{"formula": "Co at the coincidence interface of Rh(111) with TiN(001)", "case": "one solute atom per 1.00 nm², matched at 16:11 surface cells, rotated by 4.3°, TiN strained by 2.4% and -0.8%", "xc": "RPBE", "remark": "the same calculation in r2SCAN missed its lab check; an idealized interface, with no sites tried inside the TiN", "Rice-Wang change in cleavage work per impurity atom (negative when embrittling), impurity left on the Rh side of the cleaved interface [eV]": -0.05}
{"formula": "aqueous cleavage of the Ga-N bond of Ga(NH₂)₂(NH₃)-NHGa(NH₂)₂(NH₃) (a cluster model of GaN) by H₂O₂ (keeping its O-O bond)", "case": "3 additional explicit water molecules, 1 M etchant, pathway in which the metal first binds the incoming group", "xc": "PBE0-D3(BJ)/SMD//B3LYP-D4", "remark": "this method missed its lab check; the change with temperature is unreliable; the metal has fewer neighbors than in many solids, so may react far more easily than its film; the metal may hold too few waters; ωB97M-V's barriers on metals are below measured ones; forms with a further bridge, which can be much lower, were left out", "base-10 logarithm of the per-bond Eyring rate in s⁻¹ at 80 °C and an etchant concentration of 1 mol L⁻¹": 7.1}
{"formula": "zircon (ZrSiO₄)", "case": "P_Si-V_O complex, charge +1, atom: P with 3 O at 1.60 Å, part of the defect", "xc": "PBEsol ΔSCF on r2SCAN geometries", "remark": "such values missed their lab check, which had only other elements", "P 2p binding energy minus that of phosphorus substituting for silicon in charge state +1 [eV]": -1.65}
{"formula": "amorphous SiO₂ slab bearing 4.1 OH per square nanometer of surface", "case": "band of the N-C stretch of CH3 bonded to N (mixed with the C-C stretch of CH3 bonded to C; one mode per cell) at the reacting site after the step (O)2Hf(NEtMe)2* + H2O → (O)2Hf(NEtMe)(OH)* + HNEtMe (earlier: Hf(NEtMe)4 binds at O-H and loses NEtMe as HNEtMe, then the grafted group loses NEtMe as HNEtMe to another O-H), supercell cross-section 1.5 nm²", "xc": "rev-vdW-DF2", "remark": "not checked against measurements; one small patch, and a learned potential made the glass; the product may have lower forms", "IIR per cell (E ⊥ surface) [km/mol]": 1.2}
{"formula": "La₂Hf₂O₇ with an amorphous structure", "case": "reaction La-O + HF → La-F + H-O of one molecule with one La-O bond, reaction at one typical 2.4 Å bond, where the attacked La has 7 O ligands and the departing O binds 1 Hf and 2 La at 100° and 106° to that bond", "xc": "rev-vdW-DF2 on r2SCAN+rVV10 geometries", "remark": "the same calculation in r2SCAN+rVV10 missed its lab check on reaction energies; a learned potential made the glass; other bonds change too; the search is unsure in glasses with a metal; the molecule falls apart with no barrier; the attacked bond doesn't fully break", "ΔE_rxn (vs. free molecule + empty glass, negative = favourable) [eV]": -1.03}
{"formula": "fluorinated (111) facet of bixbyite In₂O₃ carrying 3.4 F per square nanometre", "case": "reaction In(OH)3* → In vacancy + In(OH)3(g) at a top In atom (originally bonded to 3 O and 3 F), 1.78 nm^2 surface supercell", "xc": "ωB97M-V//r2SCAN+rVV10", "remark": "not checked against measurements", "ΔE_des of the etch product [eV]": 7.00}
{"formula": "hydroxylated wurtzite ZnO(0001), OH_br density = 5.6 nm⁻² (br = bridging)", "case": "reaction OH* + NH3 → NH2* + H2O (surface group's replacement), periodic surface cell, 1.08 nm²", "xc": "transition-state theory on ωB97M-V//r2SCAN+rVV10", "remark": "not checked against measurements; the polar slab has an unscreened field; the product isn't quite the equation's; the products lie above the transition state", "log10 of the rate constant in s⁻¹ from the adsorbed state at 100 °C": 6.9, "log10 of the rate constant in s⁻¹ from the adsorbed state at 200 °C": 8.0, "log10 of the rate constant in s⁻¹ from the adsorbed state at 300 °C": 8.7, "log10 of the rate constant in s⁻¹ from the adsorbed state at 400 °C": 9.2}
{"formula": "amorphous In-Ga-Zn oxide (In:Ga:Zn = 4:2:3)", "case": "Ga atom (with a share of the trapped electrons; neighbours O at 1.90, 1.93 and 2.04 Å; nearest metal Zn at 2.60 Å; 1.69 Å from the defect) at an O vacancy (charge 0; the missing O was bonded to 1 In, 1 Ga and 1 Zn; nearest metals Ga at 1.7 Å, Zn at 1.9 Å, In at 2.4 Å, Zn at 3.0 Å and Zn at 3.5 Å)", "xc": "LAK on r2SCAN geometries", "remark": "such values missed their lab check; a learned potential made the glass; the sign means little, as η is near 1", "nuclear quadrupole coupling constant C_Q of ⁷¹Ga [MHz]": -26.9, "asymmetry ηQ of the quadrupole coupling tensor": 0.93}
{"formula": "bare Ir(111)", "case": "band of the Ir-O stretch of O bonded to Ir and Mo (2 modes per cell) at the reacting site before the step MoO2Cl* → MoO2* + Cl* (earlier: MoO2Cl2 dissociates at its bond to Cl), 1.0 nm² cell", "xc": "DFT (PBEsol)", "remark": "such values missed their lab check in r2SCAN+rVV10", "intensity-weighted centroid of the harmonic frequencies [cm^-1]": 379}
{"formula": "beryllium and silicon co-doped zinc blende AlN, 25 at.% Be and 25 at.% Si on the cation sublattice", "case": "relaxed lattice parameters and positions (zero stress), one Al₂₄Be₁₂Si₁₂N₄₈ SQS, no configurational averaging", "xc": "r2SCAN+rVV10", "remark": "not checked against measurements", "total energy difference with respect to the wurtzite phase [meV per formula unit]": 13.3}
{"formula": "monoclinic IGZO", "sg": "No. 10", "case": "Li_Zn-Zn_Ga complex, Ga and Zn ordered in rows, charge +1, spin 3/2, about C1 symmetry, nucleus: O with 1 Ga at 1.91 Å, 1 Li at 1.97 Å and 1 Zn at 2.03 Å, with the most spin", "xc": "PBEsol on HSE06 geometries", "isotropic ¹⁷O hyperfine constant A_iso [MHz]": -7.39, "electron–nuclear dipolar coupling constant T for ¹⁷O (A∥ = A_iso + 2T) [MHz]": -26.3, "e²qQ/h for ¹⁷O [MHz]": -7.05, "Voronoi atomic spin population ρ [electrons]": 0.534}
{"formula": "gaseous InCl(OEt)", "case": "name: chloro(ethoxo)indium", "xc": "G0W0@ωB97X-D3(BJ)//ωB97X-D3(BJ)", "remark": "not checked against measurements", "EB of occupied level 1 (numbered from the HOMO, degenerate levels grouped) [eV]": 8.7, "EB of occupied level 2 (numbered from the HOMO, degenerate levels grouped) [eV]": 10.2, "EB of occupied level 3 (numbered from the HOMO, degenerate levels grouped) [eV]": 10.3, "EB of occupied level 4 (numbered from the HOMO, degenerate levels grouped) [eV]": 11.2, "EB of occupied level 5 (numbered from the HOMO, degenerate levels grouped) [eV]": 11.3, "EB of occupied level 6 (numbered from the HOMO, degenerate levels grouped) [eV]": 11.3}